PBE+D3(BJ) gives W4S5Se3 [Pm] (Pm order with 55% unlike pairs) a V/N of 18 Å³/atom. GGA-PBE gives a sheet of SnO (+4.8% uniaxial strain along a shortest lattice vector) a calculated VBM–CBM gap of 2.9 eV.